First-principles data

According to DFT-PBEsol, a neutral Ta antisite on the Ru site (8-fold site) in tetragonal Ti$_{3}$TaRu$_{4}$ [P4/mmm, tetragonal] (32-atom cell, from the pure elements) has a formation energy of 1.5 eV. According to SevenNet-l3i5+D3(BJ) (machine-learned potential), a neutral V-on-W antisite (site 1 of 2) in W2VReS8 [Pmm2] (24-atom cell, from the pure elements) has a formation energy of -0.2 eV.